Computed values

When Ta5Ni (P4/mmm) is calculated with EAM (force field), the K_0 is 168 GPa.
We ran DFT (LDA) on CdAl2Te4 (P-42m) (on the lattice of ZnAl2Te4) and found that its K_0 is 49 GPa.
We ran SevenNet-0 (machine-learned potential) on BeCu3S4 (P-43m) and found that its K_0 is 98 GPa.
We ran PET-OMat-S (machine-learned potential) on Pt2NiAl3 (P-4m2) and found that its K_0 is 134 GPa.
We ran MACE-MPA-0 (machine-learned potential) on MnCoZn6 (Fm-3m) and found that its K_0 is 101 GPa.
When MgFePd6 (I4mm) is calculated with PET-OMat-S (machine-learned potential), the K_0 is 137 GPa.
We ran PET-OMat-S (machine-learned potential) on NbMo2Pt2Ge6 (Cm) and found that its K_0 is 138 GPa.
When Au7Cu (Fmmm) is calculated with MACE-MPA-0 (machine-learned potential), the K_0 is 134 GPa.
We ran PET-MAD-S 1.6 (machine-learned potential) on NbPd2Au (R-3m) (on the lattice of VPd2Au) and found that its K_0 is 187 GPa.
We ran DFT-PBEsol on TiCo2Ga (Fm-3m) and found that its K_0 is 205 GPa.
We ran DFT-r2SCAN on TaRh2Al5 (I4/mmm) (at 6 GPa) and found that its K_0 is 189 GPa.
We ran DFT-HSE06 on MgZnSi (P63/mmc) and found that its K_0 is 63 GPa.
We ran PET-OMat-S+D3(BJ) (machine-learned potential) on Cu2In2SSe3 (P1) and found that its K_0 is 63 GPa.
When BaSmGe2 (Cmcm) is calculated with PET-OMat-S (machine-learned potential), the K_0 is 42 GPa.
When Pd4Au5 (I4/mmm) is calculated with SevenNet-0 (machine-learned potential), the K_0 is 143 GPa.
We ran PET-OMAD-S (machine-learned potential) on ZrAuSn (P63/mmc) and found that its K_0 is 119 GPa.